Simulation summary

PBEsol predicts that Al5 Co2 (space group P63/mmc, hexagonal) (+1.6% biaxial strain in the (0001) plane) has a density of states N(E) averaged over approximately E_F ± 0.4 eV of 0.295 states/eV per atom, an energy difference ΔE with respect to the unstrained lattice of 6.135 meV per atom and an avg. in-plane stress (+ = tension) of 4.557 GPa.